DFT results

formula & space group & functional & remark & energy of mixing ΔE$_{mix}$ (reference states: RuNi$_6$Zn and RuCo$_6$Zn, both in space group P4/mmm) [meV atom⁻¹] \\
\hline
Co$_3$Ni$_9$Ru$_2$Zn$_2$ & Fmm2 & DFT-r2SCAN & doubtful: it includes the strain energy of another functional's geometry & -17.37 \\
Co$_{11}$NiRu$_2$Zn$_2$ & I4/mmm & DFT-r2SCAN & doubtful: it includes the strain energy of another functional's geometry & 2.283 \\